[rVV10] trigonal V₃S₄Se₂ (P3m1, trigonal): C13 = 19.83 GPa, C33 = 49.00 GPa, C44 = 14.35 GPa, maximum local spin moment = 0.771 μ_B, VRH Poisson's ratio = 0.229
[DFT (PBEsol)] trigonal RhAgCs₂Cl₆ (P3̄m1, trigonal): C13 = 1.26 GPa, C33 = 22.06 GPa, C44 = 1.76 GPa, VRH Poisson's ratio = 0.289, longitudinal sound speed in the polycrystalline material = 2.043 km/s, vt (polycrystal) = 1.112 km/s
[DFT (PBEsol)] BaPbTe2 (R-3m): C13 = 31.06 GPa, C33 = 54.51 GPa, C44 = 33.25 GPa, VRH Poisson's ratio = 0.278, longitudinal sound speed in the polycrystalline material = 3.104 km/s, vt (polycrystal) = 1.722 km/s
[HSE06+D3(BJ)] TePBr (P3m1): C13 = 17.63 GPa, C33 = 47.32 GPa, C44 = 19.75 GPa, VRH Poisson's ratio = 0.225
[DFT (PBEsol)] tetragonal IrSc₂ (I4/mmm, tetragonal): C13 = 66.77 GPa, C33 = 115.3 GPa, C44 = 46.37 GPa, orientationally averaged unscreened plasma frequency = 4.044 eV, intraband plasma frequency ωp (E ∥ ab) = 3.216 eV, c-axis unscreened plasma energy = 5.328 eV
[DFT (PBEsol)] tetragonal Zn₂CdMgSe₄ (I4̄2m, tetragonal): C13 = 48.37 GPa, C33 = 77.04 GPa, C44 = 27.51 GPa, VRH Poisson's ratio = 0.339, longitudinal sound speed in the polycrystalline material = 4.125 km/s, vt (polycrystal) = 2.035 km/s
[DFT (PBEsol)] tetragonal Ba₄AsTe₂I (I4/mmm, tetragonal): C13 = 9.67 GPa, C33 = 62.38 GPa, C44 = 10.20 GPa, VRH Poisson's ratio = 0.268, longitudinal sound speed in the polycrystalline material = 3.183 km/s, vt (polycrystal) = 1.793 km/s
[DFT (PBEsol)] tetragonal ZnNi₂Mo (P4/mmm, tetragonal): C13 = 169.0 GPa, C33 = 270.2 GPa, C44 = 142.6 GPa, VRH Poisson's ratio = 0.298, longitudinal sound speed in the polycrystalline material = 5.975 km/s, vt (polycrystal) = 3.205 km/s
[DFT (PBEsol)] trigonal LiYSe₂ (P3̄m1, trigonal): C13 = 11.50 GPa, C33 = 80.27 GPa, C44 = 19.33 GPa, VRH Poisson's ratio = 0.231, longitudinal sound speed in the polycrystalline material = 4.102 km/s, vt (polycrystal) = 2.426 km/s
[DFT (PBEsol)] tetragonal AlMgIr₂ (P4/mmm, tetragonal): C13 = 129.5 GPa, C33 = 283.8 GPa, C44 = 125.5 GPa, VRH Poisson's ratio = 0.259, longitudinal sound speed in the polycrystalline material = 5.117 km/s, vt (polycrystal) = 2.917 km/s
[DFT (PBEsol)] rhombohedral Lu₂MgGeO₆ (R3̄, rhombohedral): C13 = 44.37 GPa, C33 = 192.4 GPa, C44 = 60.27 GPa, VRH Poisson's ratio = 0.257, longitudinal sound speed in the polycrystalline material = 5.212 km/s, vt (polycrystal) = 2.979 km/s
[DFT (PBEsol)] trigonal Zn₂HgMgSe₄ (P3m1, trigonal): C13 = 37.61 GPa, C33 = 100.5 GPa, C44 = 16.18 GPa, VRH Poisson's ratio = 0.344, longitudinal sound speed in the polycrystalline material = 3.790 km/s, vt (polycrystal) = 1.847 km/s